Calculated properties

Ta8Mn (I4/mmm) by r2SCAN meta-GGA → largest atomic moment 2.91 μB, magnetisation 0.13 T, size of the spin polarisation at Fermi level 17 %, lead of parallel spins over the best other order 4 meV per magnetic atom